Within PBEsol on r²SCAN geometries, the recoil ejection of O from the surface of hydroxylated anatase TiO2(001), with 4.7 terminal OH per nm² (PKA: O with 2 O–Ti bonds to the surface, depth from topmost atom: 1.62 Å, direction: outward normal, cell: 1.28 nm², temperature: 0 K) (remark: not checked against measurements) is found to have a ΔE for removal of neutral O to infinity (all atoms frozen) of 9.25 eV.

gaseous LaH(NMe2)2 (name: bis(dimethylamido)hydridolanthanum) was studied in G0W0@ωB97X-D3(BJ)//ωB97X-D3(BJ) (remark: not checked against measurements), where its electron binding energy of occupied level 1, numbered downward from the highest with degenerate levels taken together equals 7.7 eV, its electron binding energy of occupied level 2, numbered downward from the highest with degenerate levels taken together equals 8.1 eV, its electron binding energy of occupied level 3, numbered downward from the highest with degenerate levels taken together equals 8.2 eV, its electron binding energy of occupied level 4, numbered downward from the highest with degenerate levels taken together equals 10.1 eV, its electron binding energy of occupied level 5, numbered downward from the highest with degenerate levels taken together equals 12.8 eV and its electron binding energy of occupied level 6, numbered downward from the highest with degenerate levels taken together equals 13.6 eV.

N_O-H complex near the a-SiO₂/a-InGaZnO₄ interface (1.3 Å into the a-InGaZnO₄ from interface 1) was studied in HSE06 (remark: one site in one model; includes a wider rearrangement of the stack; an unsure charge correction; the passivant doesn't stay bonded at the defect; not checked against measurements), where its E_b (positive if bound) vs. interstitial H 6.0 Å into amorphous InGaZnO₄, E_F at the valence band maximum of amorphous InGaZnO₄ equals 0.20 eV and its binding energy (positive if bound) relative to interstitial H 6.0 Å into the amorphous InGaZnO₄, Fermi level at mid-gap of amorphous InGaZnO₄ equals 0.20 eV.

Dissolved Ge in hexagonal pentatitanium trisilicide (P6₃/mcm) (chemical-potential range limited by precipitation of the pure elements or by vacancies forming spontaneously, without other compounds as competing phases) was studied in optB86b-vdW on r²SCAN geometries (remark: the same calculation in r2SCAN missed its lab check; this route is in doubt), where its equilibrium E_a for Ti-vacancy-assisted diffusion from the ground-state site, Ti-rich equals 8.86 eV and its activation energy for Ti-vacancy-mediated diffusion at equilibrium under Si-rich conditions, referenced to the most stable site equals 4.75 eV.

Within r²SCAN+rVV10, an O atom (in C12H21O5Ti; bonded to 2 O) of the adsorbed product of the step O-Ti(C5Me5)(OMe)2* + O3 → O-Ti(OMe)2(C5Me5O3)* (earlier: Ti(C5Me5)(OMe)3 binds at O-H and loses OMe as MeOH) on α-cristobalite SiO2(101) with 4.9 single silanols per nm² (coverage 0.61 per nm²) (remark: the product may have lower forms) is found to have an internuclear distance of the oxygen-oxygen bond of 1.43 Å and a Δz above the uppermost heavy atom of the adsorbate-free surface of 4.5 Å.

Within optB88-vdW//rev-vdW-DF2, CCCH₂CH₂CHO(ads) on Ir(100) (remark: the same calculation in rev-vdW-DF2 missed its lab check) is found to have a formation energy w.r.t. CH₄(g) + H₂O(g) + H₂(g) of 4.14 eV.

A Zn atom (bonded to 4 O; 3.77 Å from the defect) at interstitial H (charge +1; as a hydroxyl; nearest metals Zn at 2.3 Å, Ga at 2.5 Å, Ga at 2.6 Å, In at 2.6 Å and In at 2.9 Å) in amorphous In-Ga-Zn oxide (In:Ga:Zn = 2:1:3) was studied in r2SCAN (remark: such values missed their lab check; a learned potential made the glass), where its zinc-67 quadrupolar coupling C_Q equals 20.9 MHz and its asymmetry η_Q of the quadrupole coupling tensor equals 0.16.

inward diffusion of B at the Al/Rh-terminated RhAl(110) surface (1.3 B atoms/nm², from its most stable site on the surface to that up to 2.15 Å deep) was studied in rev-vdW-DF2 (remark: not checked against measurements; run without spin, though it may be magnetic), where its overall activation barrier E_a (not ZPE-corrected) equals 0.92 eV, its ΔE_ZPE (transition state minus initial state) equals 0 eV and its frequency factor at 300 °C equals 4.8e+12 s⁻¹.

Within PBEsol ΔSCF on r²SCAN+rVV10 geometries, a surface O atom (bonded to H, and to Al of the adsorbate; accepting an H bond from O; 1.0 Å above the adsorbate-free surface's top heavy atom) beside reacted AlMe2(OiPr) (turned into C5H14AlO2 (with OH from the slab, on Si)) on Si0.5Ge0.5(100), with OH on each dimer's Si and H on its Ge, on alternate sides of the row (coverage 0.82 per nm²) (remark: its lab check passed, but had no case like this; one random arrangement of the alloy; other products may be lower) is found to have a binding energy E_b of the oxygen 1s level with respect to the vacuum level of the surface without adsorbates (calibrated to one measured line) of 535.65 eV.

Within HSE06 on r²SCAN geometries, an O atom (bonded to 3 Ga and 1 Zn; to 2 Ga and 1 Zn without the defect; 3.37 Å from the defect) at interstitial H (charge +1; as a hydroxyl; nearest metals Ga at 2.3 Å, Ga at 2.8 Å, Ga at 2.9 Å, Zn at 2.9 Å and Ga at 3.1 Å) in amorphous ternary oxide containing gallium and zinc in a mole ratio of 5 to 1 (remark: such values missed their lab check; a learned potential made the glass) is found to have an electric quadrupole coupling constant C_Q of the O-17 nucleus of -3.19 MHz.

A defect pair of a substitutional Mg atom and a substitutional Al atom (MgC–AlC) in cubic carbon (Fd3̄m) (lowest-energy configuration for each charge state) was studied in r2SCAN, where its minimum principal component of the elastic dipole tensor, charge state -1, Fermi level at the valence band maximum (positive for expansion) equals 16.1 eV, its elastic dipole P_mid (intermediate eigenvalue, positive for outward expansion of the crystal), charge -1, E_F = VBM equals 63.2 eV and its maximum eigenvalue of the elastic dipole tensor P_ij for q = -1 and E_F = E_VBM (positive = expansive) equals 63.2 eV.

A vacancy of O in InGaZnO4 (P2/m) (Ga and Zn ordered in rows, charge +1, spin 1/2, on the O site with 3 In and 1 Zn at a mean 2.12 Å, about Cs symmetry, nucleus: O with 1 Ga at 1.99 Å and 3 In at 2.18 to 2.23 Å, 2.18 Å from the atom with the most spin, mean of 2 alike) was studied in HSE06 (remark: this charge is never the stable one), where its ¹⁷O isotropic hyperfine coupling constant equals -67.0 MHz, its ¹⁷O anisotropic hfi parameter (A∥ − a)/2 equals -8.55 MHz, its ¹⁷O C_Q equals -1.64 MHz, its asymmetry of the EFG tensor equals 0.52, its site spin magnetisation (Voronoi-cell integration) equals 0.058 electrons and its site-projected net spin of s character (PAW sphere) equals 0.007 electrons.

Within HSE06, a defect pair of a Ti dopant on an Al site and a Hf dopant on an Al site (TiAl–HfAl) in w-aluminium nitride (lowest-energy configuration for each charge state) (remark: the spin is unsure; not checked against measurements) is found to have a change in defect formation energy at -1.5% volumetric strain under hydrostatic deformation, charge state -1, Fermi level at the VBM of 325 meV, a change in defect formation energy at +1.5% volumetric strain under hydrostatic deformation, charge state -1, Fermi level at the VBM of -318 meV, a change in defect formation energy at -2% biaxial strain in the (001) plane for charge state -1, with the Fermi level at the VBM of 820 meV, a change in defect formation energy at +2% biaxial strain in the (001) plane for charge state -1, with the Fermi level at the VBM of -930 meV, an E_form(ε = -1%) − E_form(ε = 0), uniaxial σ ∥ [100], q = -1, E_F = E_V, lowest-energy orientation of 114 meV and an E_form(ε = +1%) − E_form(ε = 0), uniaxial σ ∥ [100], q = -1, E_F = E_V, lowest-energy orientation of -190 meV.

Within PBE0-D3(BJ)/SMD//B3LYP-D4, the reaction in water with reactants Si(OCH₃)(OSiH₃)₃ and H₃PO₄ and products Si(OCH₃)(OSiH₃)₂(OP(O)(OH)₂) and SiH₃(OH) (1 M undissociated species in pure water, implicit solvent only) (remark: checked against only a few measurements) is found to have a Δ_rG(25 °C) of 7.8 kJ/mol.

Within r2SCAN, Cl on O's site next to Ge on Zr's site in monoclinic ZrO2 (P21/c) (charge -1, on the O site with 3 Zr at 2.05 to 2.16 Å, atom: Ge with 4 O at 1.92 to 2.32 Å and 1 Cl at 2.49 Å, part of the defect) is found to have a ground-state Bader charge of Ge of 1.43 e.

Within transition-state theory on RPBE//r²SCAN+rVV10, the reaction O-H* + ZnCl2 → O-ZnCl* + HCl (first ligand exchange) on hydroxylated m-HfO₂(1̄11) (2.3 terminal OH nm⁻², 2.3 bridging OH nm⁻²) (in-plane supercell area of 1.31 nm²) (remark: r2SCAN+rVV10 missed its lab check on barriers) is found to have a log10(k/s⁻¹) from the adsorbed state at 100 °C of -13.8, a log10(k/s⁻¹) from the adsorbed state at 200 °C of -7.9, a log10(k/s⁻¹) from the adsorbed state at 300 °C of -4.2 and a log10(k/s⁻¹) from the adsorbed state at 400 °C of -1.5.

polar orthorhombic (Pca21) HfO2 with Ba on 6.25% of the cation sites and W on 6.25% of the cation sites (stress-free, one quasi-random Hf28Ba2W2O64 cell, uniform polarization reversal with oxygen crossing the cation planes, through Pbcm) was studied in r²SCAN+rVV10, where its V_TS per cation equals 33.48 Å^3 and its calculated energy gap (at the transition state) equals 2.60 eV.

Within DD-PBE0 on HSE06 geometries, Na on In's site in zinc-blende InP (F-43m) (charge -1, spin 1/2, about C3v symmetry, nucleus: Na with 4 P at 2.66 to 2.79 Å, part of the defect, 2.79 Å from the atom with the most spin) is found to have a sodium-23 electric quadrupole coupling constant eQV_zz/h of 2.34 MHz and a site spin magnetisation (Voronoi-cell integration) of 0.049 electrons.

Within rev-vdW-DF2, the band of the symmetric Si-C stretch of C bonded to four Si (mixed with the motion of the slab's own bonds; skeletal bend at C bonded to four Si; one mode per cell) at the reacting site after the step SiH2Cl2(g) → SiHCl2* + H* (at the two atoms of one dimer (bare Si and bare C)) on clean Si(001)-2×1 (2.4 nm² cell) (remark: the product may have lower forms) is found to have a harmonic wavenumber of 562 cm^-1.

A Hf dopant on an Y site (HfY) in cubic yttrium sesquioxide (Ia3̄) (6-fold O-coordinated Y site, mean distance 2.28 Å, total magnetic moment 0 μB for q = +1 and 1 μB for q = 0, metastable configuration for q = +1) was studied in r²SCAN + one-dimensional multiphonon theory with HSE06 coupling (remark: from an extrapolated curve; such values missed their lab check badly, and real capture can be far faster), where its electron capture cross section by direct multiphonon emission at room temperature for the defect in charge state +1 equals 2.5e-15 cm².

The removal of one surface atom as Nb(g) on Nb(110) surface carrying 3.3 adsorbed oxygen atoms per nm², with no termination before adsorption (surface area of 0.92 nm² per cell) was studied in r²SCAN+rVV10 (remark: not checked against measurements; an upper bound), where its removal energy at the easiest site found, with any ligands taken from the surface equals 8.15 eV.

CH₃CHCH₂N(CH₃)CH₃* dissociation to CH₃CHCH₂* + N(CH₃)₂* on Ni₂Al₃(101̄1)-Al was studied in rev-vdW-DF2 (remark: not checked against measurements), where its reaction energy relative to isolated adsorbed species, without coadsorbate interactions equals -0.87 eV.

Within HSE06 on r²SCAN geometries, an O atom (bonded to 1 Ga and 2 Zn; 2.93 Å from the defect) at an O vacancy holding one H (charge +1; as H on metal; the missing O was bonded to 1 Ga and 2 Zn; nearest metals Ga at 1.8 Å, Zn at 1.9 Å, Zn at 2.4 Å, Zn at 3.3 Å and Zn at 3.4 Å) in amorphous ternary oxide containing gallium and zinc in a mole ratio of 1 to 2 (remark: such values missed their lab check; a learned potential made the glass; the sign means little, as η is near 1) is found to have an electric quadrupole coupling constant C_Q of the O-17 nucleus of 3.85 MHz.

The reaction Si-N + HBr → Si-Br + H-N of one molecule with one Si-N bond in amorphous SiBCN with 8% H (modelled as Si28B24N54C8H10) (at one 1.78 Å bond picked for a low transition state, with the attacked Si bonded to 3 N and 1 C, and the leaving N to 3 Si at angles of 107° and 119° to the bond) was studied in rev-vdW-DF2 on r²SCAN+rVV10 geometries (remark: the same calculation in r2SCAN+rVV10 missed its lab check on reaction energies; the glass is a bond-switching model; other bonds change too; this glass's gap and easiest reactions may be those of defects; the molecule splits at another bond first; the attacked bond doesn't fully break), where its Δ_rE relative to the infinitely separated molecule and glass, negative if exoergic equals -0.74 eV.